optB88-vdW//r²SCAN+rVV10 run on Ru(0001) with a (2×2) overlayer of 0.25 ML O in hcp hollow sites, reaction RuCp2 → Ru(C5H5)* + C5H5* (RuCp2 = bis(cyclopentadienyl)ruthenium), 1.01 nm² supercell (remark: r2SCAN+rVV10 missed its lab check on barriers; the saddle covers only part of the step) finished: E_a from the adsorbed state = 0.93 eV, transition-state energy referenced to the reactants at infinite separation = -0.04 eV
HSE06 (relaxed in HSE06) run on O-site Cl dopant in low-density a-InGaZnO₄ (5.53 g/cc), O site, first coordination shell in the undefected structure: 2 Ga (1.81, 1.90 Å) + 1 In (2.14 Å) (remark: a learned potential made the glass; not checked against measurements; one site in one model; the ion has left its site, so it's more like an interstitial near a neutral vacancy) finished: charge-state transition level (+/-) under the CBM = -0.41 eV
HSE06-D3//r²SCAN+rVV10 run on Et2S adsorbed on α-cristobalite SiO2(101) with 4.9 single silanols per nm², molecular adsorption, coverage 0.61 nm⁻² (remark: the same calculation in r2SCAN+rVV10 missed its lab check) finished: adsorption energy, defined as E(adsorbate/surface) − E(surface) − E(free adsorbate) = -0.82 eV